First-principles data

r2SCAN gives Rh$_2$Pt (210) in No. 62 a surface formation energy of 2.05 J/m^2. r2SCAN gives V$_6$NiSi (321) in No. 200 a surface formation energy of 2.68 J/m^2.